tetragonal BaHCl (barium hydride chloride) (P4/nmm), (100) facet, thickness t = 10.9 Å / PBEsol / distance between the film's outermost nuclei: 8.741 Å / shortest distance between two atoms: 2.505 Å
orthorhombic HInO2(100) (Pmn21), thickness t = 4.9 Å / PBEsol / distance between the film's outermost nuclei: 3.530 Å / shortest distance between two atoms: 1.060 Å
Li4NH (I41/a), (110) surface, 3.4 Å film / r2SCAN / distance between the film's outermost nuclei: 2.026 Å / shortest distance between two atoms: 1.824 Å
hexagonal NiHI(11-20) (P63/mmc), thickness t = 8.8 Å / PBE / distance between the film's outermost nuclei: 7.330 Å / shortest distance between two atoms: 1.625 Å
monoclinic SnGeTe2(010) (Cm), thickness t = 4.3 Å / LDA / distance between the film's outermost nuclei: 2.229 Å / shortest distance between two atoms: 2.742 Å
tetragonal KGaF4 (potassium tetrafluorogallate) (I-4m2), (100) facet, thickness t = 7.4 Å / PBEsol / distance between the film's outermost nuclei: 6.397 Å
rhombohedral AgHF2 (silver bifluoride) (R-3m), (11-20) facet, thickness t = 9.3 Å / PBEsol / distance between the film's outermost nuclei: 7.308 Å / shortest distance between two atoms: 1.141 Å
Hf2CH (R-3m), (10-10) surface, 4.7 Å film / PBEsol / distance between the film's outermost nuclei: 4.450 Å / shortest distance between two atoms: 1.795 Å
cubic potassium borohydride(110) (F-43m), thickness t = 4.7 Å / PBE / distance between the film's outermost nuclei: 4.044 Å / shortest distance between two atoms: 1.228 Å
orthorhombic ZrCoH3 (zirconium cobalt hydride) (Cmcm), (100) facet, thickness t = 5.3 Å / PBE / distance between the film's outermost nuclei: 3.979 Å / shortest distance between two atoms: 1.599 Å
alpha-calcium hydride(010), thickness t = 3.5 Å / PBEsol / distance between the film's outermost nuclei: 2.386 Å / shortest distance between two atoms: 2.244 Å
orthorhombic ZnMgHF3(110) (Cmcm), thickness t = 4.5 Å / PBEsol / distance between the film's outermost nuclei: 3.079 Å / shortest distance between two atoms: 1.536 Å